We ran rev-vdW-DF2//r2SCAN+rVV10 on the reaction O-H* + Ta(NMe2)5 → O-Ta(NMe2)4* + HNMe2 (first ligand exchange) on hydroxylated anatase TiO2(001), OH_t density = 4.7 nm⁻² (t = terminal) (1.28 nm² surface cell) (remark: not checked against measurements; charge probably enters the slab's conduction band, so it's sensitive to the k-mesh and method) and found that its pre-reaction adsorption energy, negative when bound is -0.70 eV.
We ran RPBE//r2SCAN+rVV10 on the etch step (*Ge)(*GeH)2Ge• + SF4(g) → (*Ge)(*GeH)2GeF + SF3(g) (the dangling bond taking F from SF4) on Ge(110) with a single hydrogen atom chemisorbed on each first-layer germanium atom (1.36 nm² surface cell) (remark: not checked against measurements) and found that its initial-state adsorption energy E_ad (negative for binding) is 0.17 eV and its reaction energy from separated reactants to adsorbed products is -0.74 eV.
We ran RPBE//r2SCAN+rVV10 on the etch step (*Ge)2(*SiH)GeH + I(g) → (*Ge)2(*SiH)Ge• + HI(g) (I• taking H) on (100)-(2×1) Si0.5Ge0.5 with one H on each dimer atom (1.22 nm² surface cell) (remark: not checked against measurements; one random arrangement of the alloy; without the halogen atom's spin-orbit coupling) and found that its binding energy of the reactant on the surface before reaction (negative if bound) is -0.41 eV.
We ran r2SCAN+rVV10 on the reaction O-GaEt2* + H2 → O-GaHEt* + C2H6 (co-reactant's ligand exchange; following O-H* + GaEt3 → O-GaEt2* + C2H6; the grafted Ga is bonded to one O and one OH of the surface) on SiO2(101) (α-cristobalite, 4.9 single silanols/nm²) (1.63 nm² supercell) (remark: not checked against measurements) and found that its reactant E_ad (negative for exothermic adsorption) is -0.08 eV, its ΔE from infinitely separated reactants to infinitely separated products is -0.38 eV, its reaction energy from isolated reactants to adsorbed products (before desorption) is -0.64 eV and its energy cost of releasing the product molecule from the surface into the gas phase is 0.27 eV.
When the etch step (*N)2(*NH)SiCl + HF(g) → (*N)2SiClF···*NH2 (HF adding across the Si-N back bond (to *NH)) on β-Si3N4(0001) with 6.0 NH2 and 6.0 NH per nm² (1.50 nm² cell) is calculated with rev-vdW-DF2//r2SCAN+rVV10 (remark: not checked against measurements), the initial-state adsorption energy E_ad (negative for binding) is -0.77 eV.
We ran rev-vdW-DF2//r2SCAN+rVV10 on the etch step Br2(g) → 2 Br (near the surface, with no covalent bond to it), with none of the surface's bonds parted (the first reaction of Br2 near the Si-Si back bond of (*Si)3SiCl) on Si(111) terminated with one Cl per outermost Si atom (1.15 nm² surface cell) (remark: not checked against measurements) and found that its binding energy of the reactant on the surface before reaction (negative if bound) is -0.18 eV.
We ran HSE06-D3(BJ)//r2SCAN+rVV10 with a ωB97M-V cluster correction on the reaction H(g) + NH2* → NH* + H2(g) (abstraction by a radical) at a surface C atom on otherwise H-passivated C(110) diamond surface (H adsorbed on a neighbouring C atom, 1.07 nm² slab cell) (remark: not checked against measurements) and found that its pre-reaction adsorption energy, negative when bound is 0.06 eV, its reaction energy after desorption of the gaseous product, relative to the separated reactants is -0.33 eV, its reaction energy from separated reactants to adsorbed products, before desorption is -0.40 eV and its E_des (product) is 0.07 eV.
We ran rev-vdW-DF2//r2SCAN+rVV10 on the ligand transfer F* + SiCl3(CH3) → Cl* + SiFCl2(CH3), which hands Cl to a top Al atom (originally bonded to 5 F) on 5-fold site of α-AlF3(01-12) (1.92 nm² surface cell) (remark: not checked against measurements) and found that its binding energy of the reactant on the surface before reaction (negative if bound) is -0.68 eV and its reaction energy from the separated reactants to the adsorbed products, before desorption is -0.50 eV.
When the etch step *GaCl + Cl2(g) → *GaCl-Cl + Cl (on 1 P), where Cl is shared with Ga (Cl2 splitting its Cl-Cl bond; once the site has reacted with 1 Cl2) on clean GaP(110) (1.25 nm² surface cell) is calculated with RPBE//r2SCAN+rVV10 (remark: not checked against measurements), the initial-state adsorption energy E_ad (negative for binding) is -0.02 eV and the reaction energy ΔE_r (product relative to isolated reactants) is -1.24 eV.
We ran RPBE//r2SCAN+rVV10 on the reaction Si3H8(g) → SiH(SiH3)2* + H* (dissociative adsorption; SiH(SiH3)2 goes to the Ge atom and H to the Sn atom) at the two atoms of one dimer (bare Ge and bare Sn) on otherwise H-covered Ge(001)-2×1 (2.56 nm² cell) (remark: not checked against measurements) and found that its pre-reaction adsorption energy, negative when bound is 0.42 eV and its ΔE_rxn from the separated reactants to the product is -0.28 eV.
When the reaction Ga(CH3)3(g) → Ga(CH3)2* + CH3* (dissociative adsorption; Ga(CH3)2 goes to the As atom and CH3 to the In atom) at a threefold atom at the trench's edge and the dimer atom that it bears (bare In and bare As) on clean (001) surface of InAs in the β2(2×4) structure (2.96 nm² surface cell) is calculated with r2SCAN+rVV10 (remark: not checked against measurements), the pre-reaction adsorption energy, negative when bound is -0.83 eV and the ΔE_rxn from the separated reactants to the product is -1.18 eV.
When the reaction C3H8(g) → CH(CH3)2* + H* (dissociative adsorption; CH(CH3)2 goes to the Ga atom and H to the N atom) at two top atoms that face each other across a trough (bare Ga and bare N) on clean (10-10) face of GaN (1.32 nm² surface cell) is calculated with HSE06-D3(BJ)//r2SCAN+rVV10 (remark: not checked against measurements), the pre-reaction adsorption energy, negative when bound is -0.54 eV and the ΔE_rxn from the separated reactants to the product is -1.19 eV.
We ran rev-vdW-DF2//r2SCAN+rVV10 on the reaction O-H* + AlMe3 → O-AlMe2* + CH4 (first ligand exchange) on GaAs(110) fully covered by OH on the top Ga sites and H on the top As sites, one per site (1.35 nm² surface cell) (remark: not checked against measurements) and found that its pre-reaction adsorption energy, negative when bound is -1.39 eV, its reaction energy after desorption of the gaseous product, relative to the separated reactants is -2.51 eV, its reaction energy from separated reactants to adsorbed products, before desorption is -2.69 eV and its E_des (product) is 0.18 eV.
When the reaction Zr(NMe2)4 → Zr(NMe2)3* + NMe2* (dissociative adsorption) on bare α-Al2O3(0001) (1.37 nm² supercell) is calculated with HSE06-D3(BJ)//r2SCAN+rVV10 (remark: not checked against measurements), the reactant E_ad (negative for exothermic adsorption) is -6.66 eV and the reaction energy referenced to the separated reactants, for the most favorable site found is -6.51 eV.
When the reaction O-H* + In(EtCp) → O-In* + EtCpH (first ligand exchange) on hydroxylated bixbyite In2O3(111), with 3.4 bridging OH per nm² (1.78 nm² cell) is calculated with rev-vdW-DF2//r2SCAN+rVV10 (remark: not checked against measurements; a bond of the adsorbed molecule has already changed), the pre-reaction adsorption energy, negative when bound is -1.75 eV.
We ran ωB97M-V//r2SCAN+rVV10 on the ligand transfer F* + Al(CH3)3 → CH3* + AlF(CH3)2, which hands CH3 to a top Hf atom (originally bonded to 5 F and 3 O; already with 1 CH3 in place of as many F) on HfO2(-111) (monoclinic, fluorinated surface, 18.3 F/nm²) (1.31 nm² surface cell) (remark: not checked against measurements; the starting surface has a lower form; the surface is metastable, as it has a lower form) and found that its binding energy of the reactant on the surface before reaction (negative if bound) is -0.82 eV and its net reaction energy including product desorption, relative to the separated reactants, for the lowest-energy surface form found is 0.66 eV.
We ran ωB97M-V//r2SCAN+rVV10 on the reaction Mg(C5H5)2(g) → MgC5H5* + C5H5* (dissociative adsorption; MgC5H5 goes to the N atom and C5H5 to the Al atom) at two top atoms that face each other across a trough (bare Al and bare N) on clean (11-20) face of AlN (1.07 nm² surface cell) (remark: not checked against measurements; crowded by its periodic images) and found that its pre-reaction adsorption energy, negative when bound is -2.03 eV.
When the reaction CH4(g) + H* → CH3* + H2(g) (exchange with a surface group; the two bonds swap partners) at a surface Si atom on H-covered 3C-SiC(001) 2×1 surface (1.52 nm² surface cell) is calculated with r2SCAN+rVV10 (remark: not checked against measurements), the pre-reaction adsorption energy, negative when bound is -0.10 eV, the reaction energy after desorption of the gaseous product, relative to the separated reactants is 0.33 eV, the reaction energy from separated reactants to adsorbed products, before desorption is 0.30 eV and the E_des (product) is 0.03 eV.
We ran RPBE//r2SCAN+rVV10 on the etch step ClF3(g) → ClF2 (on 1 S and 1 Zn) + F (on 1 Zn) (ClF3 breaking its Cl-F bond) on bare zinc-blende ZnS(110) (1.22 nm² cell) (remark: not checked against measurements) and found that its binding energy of the reactant on the surface before reaction (negative if bound) is -0.46 eV and its ΔE from the separated reactants to the product is -0.64 eV.